When a Ga atom (bonded to 5 O; 3.91 Å from the defect) at an O vacancy holding one H (charge +1; as H on metal; the missing O was bonded to 1 In, 1 Ga and 2 Zn; nearest metals Ga at 1.9 Å, Zn at 2.1 Å, Zn at 2.5 Å, In at 2.6 Å and Ga at 3.5 Å) in amorphous InGaZnO4 cooled from the melt at 3 K/ps is calculated with r2SCAN meta-GGA (remark: not checked against measurements; a learned potential made the glass; without the cell's charged background, about 0.2 eV higher per unit of positive charge; with the core hole its sign may differ), the initial-state Ga 1s binding energy relative to the average for gallium in the defect-free film is -0.45 eV and the initial-state Ga 1s core-level binding energy shift relative to the same atom in the defect-free structure is 0.15 eV.